Computed values

Pt2Au (space group P-3m1), (0001) surface, 20.9 Å film | hybrid DFT (HSE06) | mean density of states in a window of roughly ±0.2 eV centred on EF 0.774 states/eV per atom
Ti5MnIr6 (space group P2/m), (001) surface, 19.8 Å film | DFT (r2SCAN) (remark: not the ground state) | mean density of states in a window of roughly ±0.2 eV centred on EF 0.543 states/eV per atom | spin polarisation of the electronic states near the Fermi level -14.01 % | maximum local spin moment 3.990 μ_B